DFT results

Hf3TaC4 [R-3m] was studied in r2SCAN meta-GGA, where its RMS Fermi velocity v_F,rms equals 7.48 10⁵ m/s, its ħω_p,a equals 5.04 eV, its b-axis plasma frequency equals 5.04 eV and its plasma frequency along the c axis equals 4.60 eV.
InTi₄N₃ [P6₃/mmc] was studied in r2SCAN meta-GGA, where its RMS Fermi velocity v_F,rms equals 2.50 10⁵ m/s, its ħω_p,a equals 1.64 eV, its b-axis plasma frequency equals 1.64 eV and its plasma frequency along the c axis equals 1.91 eV.
Within r2SCAN meta-GGA, Mg2Pt2Ga [Immm] is found to have an RMS Fermi velocity v_F,rms of 10.28 10⁵ m/s, a ħω_p,a of 8.62 eV, a b-axis plasma frequency of 5.06 eV and a plasma frequency along the c axis of 6.05 eV.
Within r2SCAN meta-GGA, TiV₃ [Cmmm] is found to have an RMS Fermi velocity v_F,rms of 2.69 10⁵ m/s, a ħω_p,a of 4.63 eV, a b-axis plasma frequency of 4.46 eV and a plasma frequency along the c axis of 3.11 eV.
Within r2SCAN meta-GGA, HfAg₃ [Pmmn] is found to have an RMS Fermi velocity v_F,rms of 4.83 10⁵ m/s, a ħω_p,a of 3.68 eV, a b-axis plasma frequency of 5.05 eV and a plasma frequency along the c axis of 3.45 eV.
TiTa₅C₃ [C2/m] was studied in r2SCAN meta-GGA, where its RMS Fermi velocity v_F,rms equals 4.66 10⁵ m/s, its ħω_p,a equals 4.17 eV, its b-axis plasma frequency equals 3.78 eV and its plasma frequency along the c axis equals 3.71 eV.
Within r2SCAN meta-GGA, CrB-type NbB [Cmcm] is found to have an RMS Fermi velocity v_F,rms of 6.82 10⁵ m/s, a ħω_p,a of 4.20 eV, a b-axis plasma frequency of 5.17 eV and a plasma frequency along the c axis of 5.28 eV.
Within r2SCAN meta-GGA, Rh3Sb [Pmmn] is found to have an RMS Fermi velocity v_F,rms of 2.79 10⁵ m/s, a ħω_p,a of 3.99 eV, a b-axis plasma frequency of 3.77 eV and a plasma frequency along the c axis of 3.55 eV.
Within r2SCAN meta-GGA, Ti₄Os₅Al [P4/mmm] is found to have an RMS Fermi velocity v_F,rms of 6.68 10⁵ m/s, a ħω_p,a of 4.85 eV, a b-axis plasma frequency of 4.85 eV and a plasma frequency along the c axis of 3.04 eV.
Within r2SCAN meta-GGA, Pt5ZnP [P4/mmm] is found to have an RMS Fermi velocity v_F,rms of 5.13 10⁵ m/s, a ħω_p,a of 4.35 eV, a b-axis plasma frequency of 4.35 eV and a plasma frequency along the c axis of 4.24 eV.
Ta₃SiN₂ [P6₃/mmc] was studied in r2SCAN meta-GGA, where its RMS Fermi velocity v_F,rms equals 4.80 10⁵ m/s, its ħω_p,a equals 5.04 eV, its b-axis plasma frequency equals 5.04 eV and its plasma frequency along the c axis equals 3.69 eV.
Within r2SCAN meta-GGA, Li₆Cd₃In [P2₁/m] is found to have an RMS Fermi velocity v_F,rms of 7.77 10⁵ m/s, a ħω_p,a of 4.76 eV, a b-axis plasma frequency of 5.66 eV and a plasma frequency along the c axis of 4.46 eV.